DFT-PBEsol run on Rh2ZnIn (P4/mmm) finished: elastic constant C13 = 150.2 GPa, elastic constant C33 = 272.4 GPa, elastic constant C44 = 103.2 GPa, Poisson's ratio (Hill average) = 0.309, longitudinal speed of sound in a polycrystal = 5.214 km/s, transverse speed of sound in a polycrystal = 2.741 km/s
DFT-PBEsol run on TiMo3 (P4/mmm) finished: elastic constant C13 = 157.2 GPa, elastic constant C33 = 401.6 GPa, elastic constant C44 = 66.76 GPa, Poisson's ratio (Hill average) = 0.345, longitudinal speed of sound in a polycrystal = 6.163 km/s, transverse speed of sound in a polycrystal = 2.999 km/s
DFT-HSE06 run on Sc2PC (R-3m) finished: elastic constant C13 = 65.63 GPa, elastic constant C33 = 245.7 GPa, elastic constant C44 = 81.57 GPa, Poisson's ratio (Hill average) = 0.277, longitudinal speed of sound in a polycrystal = 7.721 km/s, transverse speed of sound in a polycrystal = 4.288 km/s
DFT-PBEsol run on RbK3Na2Sb2 (P3m1) finished: elastic constant C13 = 6.80 GPa, elastic constant C33 = 25.45 GPa, elastic constant C44 = 7.88 GPa, Poisson's ratio (Hill average) = 0.234, longitudinal speed of sound in a polycrystal = 3.179 km/s, transverse speed of sound in a polycrystal = 1.872 km/s